r2SCAN+rVV10 gives In2Nb3Se4S2 (P-6m2) an In-5s N(EF) per eV per In atom of 0.039, an In-5p N(EF) per eV per In atom of 0.11, a Nb-4d N(EF) per eV per Nb atom of 0.81, a Se-4p N(EF) per eV per Se atom of 0.11 and a S-3p N(EF) per eV per S atom of 0.059.

r²SCAN predicts that IrCu3Zn4 (Pmma, #51) has an Ir-5d N(EF) per eV per Ir atom of 0.68, a Cu-3d N(EF) per eV per Cu atom of 0.10 and a Zn-3d N(EF) per eV per Zn atom of 0.010.

r²SCAN gives Ag5ZnIn (P4/mmm, #123) an Ag-4d N(EF) per eV per Ag atom of 0.052, a Zn-3d N(EF) per eV per Zn atom of 0.006, an In-5s N(EF) per eV per In atom of 0.12 and an In-5p N(EF) per eV per In atom of 0.70.

r²SCAN predicts that Ti5GeSb3 (P63/mcm) has a Ti-3d N(EF) per eV per Ti atom of 0.95, a Ge-4s N(EF) per eV per Ge atom of 0.007, a Ge-4p N(EF) per eV per Ge atom of 0.088, a Sb-5s N(EF) per eV per Sb atom of 0.007 and a Sb-5p N(EF) per eV per Sb atom of 0.075.

r²SCAN gives YAl2 (P63/mmc) an Y-4d N(EF) per eV per Y atom of 1.01 and an Al-3p N(EF) per eV per Al atom of 0.30.

r²SCAN gives Y3Pd2Ge4 (C2/m) an Y-4d N(EF) per eV per Y atom of 0.57, a Pd-4d N(EF) per eV per Pd atom of 0.24, a Ge-4s N(EF) per eV per Ge atom of 0.022 and a Ge-4p N(EF) per eV per Ge atom of 0.37.

r²SCAN predicts that ordered Au3In0.75Ga0.25 (P4/mmm, #123) has an Au-5d N(EF) per eV per Au atom of 0.10, an In-5s N(EF) per eV per In atom of 0.13, an In-5p N(EF) per eV per In atom of 0.43, a Ga-4s N(EF) per eV per Ga atom of 0.18 and a Ga-4p N(EF) per eV per Ga atom of 0.49.

r²SCAN predicts that La8CoRuIr2 (P2/m) has a La-5d N(EF) per eV per La atom of 0.76, a La-4f N(EF) per eV per La atom of 0.069, a Co-3d N(EF) per eV per Co atom of 0.24, a Ru-4d N(EF) per eV per Ru atom of 0.14 and an Ir-5d N(EF) per eV per Ir atom of 0.11.